Rh4FeSi2 (10-11) [R-3m, no. 166], 3.5 Å thick layer | PET-OMat-S (machine-learned potential) | E_surf: 1.9 J/m^2
delafossite silver gallium oxide [R-3m, no. 166], lithium substitutional on silver (Li(Ag)), substituted fraction x = 1/7 | SCAN+rVV10 (remark: doubtful: it includes the strain energy of another functional's geometry) | substitution energy: -2.1 eV
Hf4AuZnC2 [P-6m2], neutral Zn vacancy, 32-atom cell | r2SCAN | mean outward relaxation of the nearest neighbours around the defect: -0.009 Å | largest host-atom relaxation distance: 0.109 Å
CaSb [R3m], (11-20) surface, 9.7 Å film | rev-vdW-DF2 | E_vac − E_F: 4.0 eV
Pt4S2Se3Te3, Sb substituting for Te (site 1 of 3) in a sheet, 1 in 6 | PET-OMAD-S (machine-learned potential) (remark: doubtful: it includes the strain energy of another functional's geometry) | substitution energy: -0.2 eV
ZnBe2Se3 [Cc, no. 9], sulfur substitutional on selenium (S(Se)) (site 1 of 3), substituted fraction x = 1/18 | HSE12 | calculated largest eigenvalue gap in the neighborhood of the Fermi level: 3.870 eV | calculated highest occupied to lowest unoccupied eigenvalue gap: 3.870 eV
BiCuRb5Sb [R3m, no. 160] | PET-OMat-S+D3(BJ) (machine-learned potential) | ΔE_f: -0.3 eV/atom
CsO2Cl [Cmcm, no. 63] | r2SCAN | lattice parameter a: 6.569 Å | b-axis length: 6.618 Å | unit-cell parameter c: 8.466 Å | mass density: 3.616 g/cm3 | avg. NN distance r_NN: 1.960 Å | minimum interatomic distance: 1.572 Å
Ga2Pt2Ba [I4/mmm, no. 139], lanthanum substitutional on barium (La(Ba)), substituted fraction x = 1/5 | vdW-DF | DOS within ~0.4 eV of E_F: 0.558 states/eV per atom
ZnRu4Ti3 (11-20) [R-3m, no. 166], 6.4 Å thick layer | r2SCAN | E_vac − E_F: 4.6 eV
CrFe4Ir4 [I4/mmm] | mBEEF | net spin moment: 1.6 Bohr magnetons per atom
Sc6GeS5 [C2/m, no. 12] | TM (remark: doubtful: it includes the strain energy of another functional's geometry) | ΔE_f: -1.8 eV/atom